[optB88-vdW//rev-vdW-DF2] the reaction Ti(N(CH3)2)2Cl2* → Ti(N(CH3)2)Cl2* + N(CH3)2* on Al-terminated γ-TiAl(110) (remark: this method puts whole depositions too far uphill): ΔE of reaction with adsorbates at infinite separation = 0.05 eV
[r²SCAN+rVV10//rev-vdW-DF2] bond scission of adsorbed BBr2 that gives BBr* and Br* on molybdenum (321) (remark: not checked against measurements): ΔE of reaction with adsorbates at infinite separation = -2.11 eV